DFT results

cubic germanium telluride / HSE06 hybrid DFT / calculated Eg (direct): 0.47 eV
LiTaO2F2 (space group No. 119) / HSE06 hybrid DFT / calculated Eg (direct): 5.06 eV
rock-salt AgBr (space group Fm-3m) / r2SCAN meta-GGA / calculated Eg (direct): 3.20 eV; vs lab value: AgBr (phase not stated): smallest direct gap = 4.44 eV (4.2 K, exciton peak plus binding energy, optical absorption)
NaLiF2 (space group No. 115) / HSE06 hybrid DFT / calculated Eg (direct): 8.39 eV